amorphous oxide with a metal composition of In:Ga:Zn = 5:1:6, O atom (bonded to 1 In, 1 Ga and 2 Zn at 1.91 to 2.22 Å), quenched, defect-free, sample ID 1 by r2SCAN with semicore states (remark: such values missed their lab check; a learned potential made the glass) => ¹⁷O quadrupole coupling constant (C_Q) 1.92 MHz
amorphous oxide with a metal composition of In:Ga:Zn = 1:1:2, O atom (bonded to 1 In and 2 Ga; to 1 In, 1 Ga and 2 Zn without the defect; 1.56 Å from the defect) at interstitial H (charge -1; as a hydroxyl; nearest metals Zn at 2.6 Å, Zn at 2.6 Å, Ga at 2.6 Å, Ga at 2.6 Å and In at 2.9 Å) by HSE06 on r2SCAN geometries (remark: such values missed their lab check; a learned potential made the glass; metals trap two of the electrons, and in HSE06 such forms are almost never as stable as charge +1; includes a lasting rearrangement of the glass) => ¹⁷O quadrupole coupling constant (C_Q) -4.05 MHz
InGaZnO$_4$ (amorphous, low density, 4.75 g/cm³), O atom (bonded to 2 Ga and 1 Zn; 2.55 Å from the defect) at an O vacancy holding two H (charge 0; as two H on metals; the missing O was bonded to 2 In, 1 Ga and 1 Zn; nearest metals In at 2.0 Å, Ga at 2.3 Å, In at 2.5 Å, Zn at 2.5 Å and Zn at 3.4 Å) by LAK on r2SCAN geometries (remark: such values missed their lab check; a learned potential made the glass) => ¹⁷O quadrupole coupling constant (C_Q) 4.69 MHz
amorphous In-Ga oxide (In:Ga = 1:1), O atom (bonded to 3 In and 1 Ga at 1.84 to 2.36 Å), defect-free, quenched sample 2 by r2SCAN with semicore states (remark: such values missed their lab check; a learned potential made the glass) => ¹⁷O quadrupole coupling constant (C_Q) 2.71 MHz
amorphous indium zinc oxide with an atomic In:Zn ratio of 1:1, O atom (bonded to 3 In and 1 Zn; 3.51 Å from the defect) at interstitial H (charge -1; as a hydroxyl; nearest metals Zn at 2.7 Å, In at 2.7 Å, In at 2.8 Å, Zn at 2.8 Å and In at 3.0 Å) by HSE06 on r2SCAN geometries (remark: such values missed their lab check; a learned potential made the glass; it may ionize in a larger cell; metals trap two of the electrons, and in HSE06 such forms are almost never as stable as charge +1; includes a lasting rearrangement of the glass) => ¹⁷O quadrupole coupling constant (C_Q) 2.52 MHz
amorphous In-Ga-Zn oxide (In:Ga:Zn = 1:4:1), O atom (bonded to 2 Ga and 1 Zn at 1.83 to 1.97 Å), defect-free, quenched sample 2 by LAK on r2SCAN geometries (remark: such values missed their lab check; a learned potential made the glass) => ¹⁷O quadrupole coupling constant (C_Q) 5.05 MHz
amorphous In-Ga-Zn oxide (In:Ga:Zn = 2:1:3), O atom (bonded to 2 In and 1 Ga at 1.88 to 2.13 Å), defect-free, quenched sample 2 by HSE06 on r2SCAN geometries (remark: such values missed their lab check; a learned potential made the glass) => ¹⁷O quadrupole coupling constant (C_Q) 3.96 MHz
amorphous oxide with a metal composition of In:Ga:Zn = 1:1:4, O atom (bonded to 1 In and 3 Zn at 1.96 to 2.22 Å), quenched, defect-free, sample ID 1 by r2SCAN with semicore states (remark: such values missed their lab check; a learned potential made the glass) => ¹⁷O quadrupole coupling constant (C_Q) -3.45 MHz
amorphous indium gallium oxide with an atomic In:Ga ratio of 3:1, O atom (bonded to 2 In and 1 Ga at 1.81 to 2.13 Å), quenched, defect-free, sample ID 1 by HSE06 on r2SCAN geometries (remark: such values missed their lab check; a learned potential made the glass) => ¹⁷O quadrupole coupling constant (C_Q) 5.31 MHz
amorphous oxide with a metal composition of In:Ga:Zn = 1:3:2, O atom (bonded to 2 Ga and 1 Zn at 1.85 to 2.03 Å), quenched, defect-free, sample ID 7 by r²SCAN (remark: such values missed their lab check; a learned potential made the glass; the sign means little, as η is near 1) => ¹⁷O quadrupole coupling constant (C_Q) 4.99 MHz, electric field gradient asymmetry parameter 0.91
amorphous gallium zinc oxide with an atomic Ga:Zn ratio of 1:1, O atom (bonded to 2 Ga and 1 Zn; 3.81 Å from the defect) at interstitial H (charge -1; as H on metal; nearest metals Zn at 1.6 Å, Zn at 1.9 Å, Ga at 2.2 Å, Ga at 3.0 Å and Ga at 3.1 Å) by LAK on r2SCAN geometries (remark: such values missed their lab check; a learned potential made the glass; usually not the lowest form at this charge) => ¹⁷O quadrupole coupling constant (C_Q) 4.47 MHz
amorphous oxide with a metal composition of In:Ga:Zn = 2:1:1, O atom (bonded to 1 In and 2 Ga; to 1 In, 2 Ga and 1 Zn without the defect; 2.22 Å from the defect) at an O vacancy holding two H (charge 0; as two H on metals; the missing O was bonded to 1 In, 1 Ga and 1 Zn; nearest metals Zn at 1.5 Å, Ga at 2.0 Å, In at 2.2 Å, Ga at 2.8 Å and Zn at 3.7 Å) by r²SCAN (remark: such values missed their lab check; a learned potential made the glass) => ¹⁷O quadrupole coupling constant (C_Q) 4.93 MHz, electric field gradient asymmetry parameter 0.62
amorphous gallium zinc oxide with an atomic Ga:Zn ratio of 5:1, O atom (bonded to 3 Ga; 3.70 Å from the defect) at interstitial H (charge +1; as a hydroxyl; nearest metals Ga at 2.5 Å, Ga at 2.5 Å, Zn at 2.5 Å, Zn at 2.5 Å and Ga at 2.6 Å) by HSE06 on r2SCAN geometries (remark: such values missed their lab check; a learned potential made the glass; includes a lasting rearrangement of the glass) => ¹⁷O quadrupole coupling constant (C_Q) 5.38 MHz
amorphous oxide with a metal composition of In:Ga:Zn = 2:1:2, O atom (bonded to 1 Ga and 2 Zn; 2.16 Å from the defect) at interstitial H (charge -1; as a hydroxyl; nearest metals Ga at 2.5 Å, Ga at 2.6 Å, Zn at 2.7 Å, Zn at 2.7 Å and Zn at 3.0 Å) by r²SCAN (remark: such values missed their lab check; a learned potential made the glass; it may ionize in a larger cell; metals trap two of the electrons, and in HSE06 such forms are almost never as stable as charge +1; includes a lasting rearrangement of the glass) => ¹⁷O quadrupole coupling constant (C_Q) 5.12 MHz, electric field gradient asymmetry parameter 0.67
amorphous indium gallium oxide with an atomic In:Ga ratio of 1:5, O atom (bonded to 1 In and 2 Ga; 2.96 Å from the defect) at an O vacancy holding two H (charge +2; as one H on metal and a hydroxyl; the missing O was bonded to 1 In and 3 Ga; nearest metals Ga at 1.9 Å, Ga at 2.2 Å, Ga at 2.3 Å, In at 2.5 Å and Ga at 3.6 Å) by HSE06 on r2SCAN geometries (remark: such values missed their lab check; a learned potential made the glass) => ¹⁷O quadrupole coupling constant (C_Q) 5.39 MHz
amorphous Ga-Zn oxide (Ga:Zn = 1:2), O atom (bonded to 2 Ga and 1 Zn; 2.75 Å from the defect) (the lower in coupling of 2 such) at an O vacancy (charge +2; the missing O was bonded to 1 Ga and 2 Zn; nearest metals Zn at 2.1 Å, Ga at 2.5 Å, Zn at 2.5 Å, Ga at 2.6 Å and Ga at 3.7 Å) by r²SCAN (remark: such values missed their lab check; a learned potential made the glass) => ¹⁷O quadrupole coupling constant (C_Q) 4.33 MHz, electric field gradient asymmetry parameter 0.49